DFT results

formula	case	functional	remark	result
iPrOH adsorbed on fluorinated rutile TiO2(110), with 5.2 terminal F and 5.2 bridging F per nm²	intact molecule, surface coverage 0.87 nm^-2	r²SCAN+rVV10	the surface is metastable, as it has a lower form	shortest bond from adsorbate O to surface Ti 2.18 Å; shortest hydrogen bond (O-H···F, from the adsorbate's H to the acceptor) 1.70 Å; largest change in C-O bond length on adsorption 0.034 Å; largest change in O-H bond length on adsorption 0.020 Å
AlMe2(OiPr) adsorbed on TiN(111), with a full layer of O in the places of the next N	coverage 1.08 per nm², intact	vdW-DF2	an idealized termination; a bond of the surface opens	shortest bond from adsorbate O to surface Ti 1.98 Å